BaSrZrTiO6 in P42/m, No. 84
functional: PBEsol
average electron effective mass: 0.59 mₑ

Ta3WMo3 in R3m, No. 160
functional: EAM (force field)
volume: 17 Å³ per atom

Ga4AlAs5 in R3m
functional: PET-MAD-S 1.6 (machine-learned potential)
θ_D from elastic constants: 332.4 K

V3Ge in P63/mmc, No. 194
functional: rSCAN
net spin moment: 0.3 μB per atom